DFT results

Q: What does HISS give for oxygen interstitial close to the amorphous SiO₂/amorphous InGaZnO₄ interface (on the a-SiO₂ side, 1.6 Å from interface 2, bonds: 2 O at charge +2, 2 Si at charge -2) (remark: one site in one model; the defect moves or rebonds away from this site; not converged with the cell's size; the same calculation in HSE06 missed its lab check)?
A: The effective correlation energy U (charge -1) is -0.84 eV.

Task: estimate the TASK result for a Si dangling bond back-bonded to three Si atoms near the nitrided SiO₂/Si(001) interface (1.4 angstroms inside the silicon from interface 1) (remark: one site in one model; the same calculation in HSE06 failed its lab check).
Answer: effective correlation energy U (charge 0) 1.00 eV

Task: estimate the HSE06 (relaxed in HSE06) result for interstitial O in amorphous In-Zn oxide (In:Zn = 1:1) (at a site where it rests at charge 0 as a peroxide ion, with O bonded to Zn at 2.04 Å, In at 2.21 Å, Zn at 2.27 Å, and O bonded to Zn at 2.07 Å, In at 2.17 Å, Zn at 2.28 Å) (remark: a learned potential made the glass; not checked against measurements, and a related check on crystals missed; one site in one model).
Answer: effective correlation energy U -0.40 eV

Task: estimate the HSE06 (relaxed in HSE06) result for the N_O defect in melt-quenched amorphous InGaZnO₄ (quench rate: 3 K/ps) (mean value over the sites) (remark: a learned potential made the glass; not checked against measurements, and a related check on crystals missed).
Answer: effective correlation energy U -0.03 eV

Task: estimate the hybrid DFT (HSE06) result for a substitutional carbon defect (C_Si) near the SiO₂-on-SiC interface (4H polytype, (11̄00) plane) (at a depth of 2.0 Å in the 4H-SiC from interface 1, site bound to 4 C) (remark: one site in one model; this method missed its lab check).
Answer: effective correlation energy U (charge 0) 2.64 eV and effective correlation energy U (charge -1) 0.43 eV

Q: What does HSE06 (relaxed in HSE06) give for oxygen interstitial defect in a-In-Zn-O, In/Zn = 1/5 (at a site where it rests at charge 0 as a peroxide ion, with O bonded to Zn at 1.96 Å, Zn at 2.01 Å, Zn at 2.17 Å, and O bonded to Zn at 2.05 Å, In at 2.20 Å) (remark: a learned potential made the glass; not checked against measurements, and a related check on crystals missed; one site in one model; a lower form of another sort isn't counted)?
A: The effective correlation energy U is -0.84 eV.

Q: What does hybrid DFT (HSE06) give for self-trapped holes (a peroxide at charge +2) in amorphous In-Ga-Zn oxide (In:Ga:Zn = 1:1:4) (on atoms within a few Å of an O site at the top of the valence band, originally bonded to Zn at 1.93 Å, Zn at 1.98 Å, Zn at 2.00 Å, Zn at 2.04 Å) (remark: a learned potential made the glass; not checked against measurements, and a related check on crystals missed; a single hole may be bound too weakly; one site in one model; a lower form of another sort isn't counted)?
A: The effective correlation energy U is -0.79 eV.

Task: estimate the DD-PBE0 result for amorphous indium gallium zinc oxide (In:Ga:Zn = 2:3:1 in atomic ratio) with interstitial oxygen (site optimized at q = 0 to a peroxide unit, with Ga neighbors 1.93 and 1.96 Å from one O and 2.00 and 2.07 Å from the other) (remark: a learned potential made the glass; not checked against measurements, and a related check on crystals missed; a single hole may be bound too weakly; one site in one model; includes a lasting rearrangement of the glass).
Answer: effective correlation energy U -1.11 eV

Task: estimate the hybrid DFT (HSE06) result for the O₂ interstitial in amorphous In-Ga oxide with a cation ratio of In:Ga = 2:1 (at a site beside a void where it rests at charge 0 as a triplet O2 molecule, with O bonded to Ga at 2.33 Å, and O bonded to In at 2.41 Å) (remark: a learned potential made the glass; not checked against measurements, and a related check on crystals missed; one site in one model; includes a lasting rearrangement of the glass).
Answer: effective correlation energy U 0.99 eV

Q: What does hybrid DFT (HSE06) give for an interstitial O₂ molecule in amorphous In-Ga-Zn oxide (In:Ga:Zn = 3:2:1) (averaged over sites neighbouring voids) (remark: a learned potential made the glass; not checked against measurements, and a related check on crystals missed)?
A: The effective correlation energy U is 0.27 eV.

Q: What does DD-PBE0 give for substitutional N at the O site in a-InGaZnO with In:Ga:Zn = 10:1:1 (O site originally coordinated by Zn (2.03 Å) and three In (2.13, 2.16 and 2.37 Å)) (remark: a learned potential made the glass; not checked against measurements, and a related check on crystals missed; a single hole may be bound too weakly; one site in one model; includes a lasting rearrangement of the glass)?
A: The effective correlation energy U is -0.42 eV.

Task: estimate the DFT (r2SCAN) result for N on O's site in amorphous In-Ga-Zn oxide (In:Ga:Zn = 1:3:2) (at an O site originally bonded to Ga at 1.87 Å, In at 2.07 Å, In at 2.07 Å) (remark: a learned potential made the glass; not checked against measurements, and a related check on crystals missed; a single hole may be bound too weakly; one site in one model; the holes would rather be in the valence band).
Answer: effective correlation energy U 1.29 eV

Task: estimate the hybrid DFT (HSE06) result for V_O defect in the interface region of a-Al₂O₃ on a-SiO₂ (within a-Al₂O₃, 1.2 Å beyond interface 1, first shell of 3 Al) (remark: one site in one model; a nearby site is lower; a lower state of another sort isn't counted; includes a wider rearrangement of the stack; a lower structure may be missing; this method missed its lab check).
Answer: effective correlation energy U (charge +1) -0.40 eV

Q: What does DFT (r2SCAN) give for interstitial H near the interface of Si3N4 on Si(001) (8.5 Å into the Si from interface 1, bonded to 2 Si at charge +1, bonded to 1 Si at charge -1) (remark: one site in one model; the same calculation in HSE06 missed its lab check)?
A: The effective correlation energy U (charge 0) is -0.05 eV.

Task: estimate the hybrid DFT (HSE06) result for hydrogen interstitial close to the amorphous Al₂O₃/amorphous InGaZn₄O₇ interface (on the a-InGaZn₄O₇ side, 2.2 Å from interface 1, bonds: 1 O at charge +1, 2 Ga at charge -1) (remark: one site in one model; this method missed its lab check).
Answer: effective correlation energy U (charge 0) -3.95 eV

Q: What does HISS give for interstitial hydrogen close to the interface of m-HfO₂(001) with amorphous SiO₂ (on the a-SiO₂ side, 1.6 Å from interface 1, bonds: 1 O at charge +1, 1 Si at charge -1) (remark: one site in one model; includes a wider rearrangement of the stack; the H stays a proton, with its electrons on the stack's own atoms; the same calculation in HSE06 missed its lab check)?
A: The effective correlation energy U (charge 0) is -2.35 eV.

Task: estimate the DD-PBE0 result for an interstitial O₂ molecule in amorphous In-Ga-Zn oxide (In:Ga:Zn = 3:1:1) (adjacent to a void, where the charge 0 state is a triplet O₂ molecule with no metal bound to either O) (remark: a learned potential made the glass; not checked against measurements, and a related check on crystals missed; one site in one model; includes a lasting rearrangement of the glass).
Answer: effective correlation energy U -0.04 eV

Task: estimate the HISS result for oxygen interstitial defect in a-In-Zn-O, In/Zn = 1/3 (site that forms a peroxide in charge state 0, with one O bonded to Zn at 1.95 Å and In at 2.21 Å and the other to Zn at 1.95 and 2.06 Å) (remark: a learned potential made the glass; not checked against measurements, and a related check on crystals missed; a single hole may be bound too weakly; one site in one model; includes a lasting rearrangement of the glass).
Answer: effective correlation energy U -1.88 eV

Q: What does DD-PBE0 give for amorphous indium gallium zinc oxide (In:Ga:Zn = 3:1:2 in atomic ratio) with interstitial oxygen (peroxide when q = 0, with d(O–In) = 2.15, 2.17 Å for one O, d(O–Zn) = 2.00 Å and d(O–In) = 2.26 Å for the other) (remark: a learned potential made the glass; not checked against measurements, and a related check on crystals missed; a single hole may be bound too weakly; one site in one model)?
A: The effective correlation energy U is -0.54 eV.

Task: estimate the HISS result for amorphous gallium zinc oxide (5:1 Ga:Zn) with one O replaced by N (O site, first coordination shell in the undefected structure: 3 Ga at 1.79, 1.88, 1.91 Å) (remark: a learned potential made the glass; not checked against measurements, and a related check on crystals missed; a single hole may be bound too weakly; one site in one model).
Answer: effective correlation energy U 0.47 eV

Q: What does DFT (r2SCAN) give for an O vacancy near the interface of amorphous HfO2 on amorphous In2O3 (6.5 Å into the amorphous In2O3 from interface 2, at a site bonded to 4 In) (remark: one site in one model; not converged with the cell's size; a lower structure may be missing; the same calculation in HSE06 missed its lab check)?
A: The effective correlation energy U (charge +1) is -0.84 eV.

Task: estimate the DD-PBE0 result for N on O's site in amorphous In-Ga oxide (In:Ga = 1:1) (at an O site originally bonded to Ga at 1.82 Å, Ga at 2.01 Å, In at 2.16 Å, In at 2.20 Å) (remark: a learned potential made the glass; not checked against measurements, and a related check on crystals missed; a single hole may be bound too weakly; one site in one model; includes a lasting rearrangement of the glass).
Answer: effective correlation energy U -1.07 eV

Task: estimate the HISS result for a vacant Si site near the interface between a SiO₂ overlayer and Si₀.₇₅Ge₀.₂₅(001) constrained to the in-plane lattice of Si (in the Si₀.₇₅Ge₀.₂₅, 8.9 Å away from interface 2, site bonded to 1 germanium and 3 silicon atoms) (remark: one site in one model; a nearby site is lower; a lower state of another sort isn't counted; not converged with the cell's size; the same calculation in HSE06 missed its lab check).
Answer: effective correlation energy U (charge 0) 0.51 eV and effective correlation energy U (charge -1) 0.23 eV

Q: What does hybrid DFT (HSE06) give for an N vacancy near the interface of Al2O3 on GaN(0001) (3.5 Å into the GaN from interface 2, the N face, (000-1), of GaN against Al2O3, at a site bonded to 4 Ga) (remark: one site in one model; this method missed its lab check)?
A: The effective correlation energy U (charge +1) is 2.49 eV and the effective correlation energy U (charge 0) is -0.02 eV.

Task: estimate the hybrid DFT (HSE06) result for a Si vacancy near the heterointerface of Si₀.₅Ge₀.₅ coherently grown on Si(001) (in the Si₀.₅Ge₀.₅, 0.7 Å away from interface 1, site bonded to 2 germanium and 2 silicon atoms) (remark: one site in one model; this method missed its lab check).
Answer: effective correlation energy U (charge -1) 0.27 eV